Compound  Symmetry  Theory  Result
monoclinic WCuBa2O6  #12  r2SCAN  distance to the next valence band of its spin 0.42 eV
MnC4N6  P42/mnm  r2SCAN  distance to the next valence band of its spin 0.37 eV
monoclinic AuSrF6  #12  r2SCAN  distance to the next valence band of its spin 1.35 eV
delafossite FeCuO2  -  r²SCAN+U  distance to the next valence band of its spin 0.00 eV
orthorhombic GdAsTe  #62  r²SCAN+rVV10  distance to the next valence band of its spin 0.00 eV
monoclinic FeMnRbCl5  #15  r²SCAN+U+rVV10  distance to the next valence band of its spin 0.07 eV
monoclinic PuBi2YO8  #12  r2SCAN  distance to the next valence band of its spin 0.22 eV
cubic PuLiFr2Br6  #225  r²SCAN+rVV10  distance to the next valence band of its spin 0.05 eV; distance to the valence top of the other spin 1.56 eV
monoclinic UOIBr2  #12  r²SCAN+rVV10  distance to the next valence band of its spin 0.02 eV
BaNd2FeS5  I4/mcm  r2SCAN  distance to the next valence band of its spin 0.04 eV
Ba2FeSe3  Pnma  r²SCAN+rVV10  distance to the next valence band of its spin 0.00 eV
AgCo(SO4)2  P-1  r²SCAN+U  distance to the next valence band of its spin 0.00 eV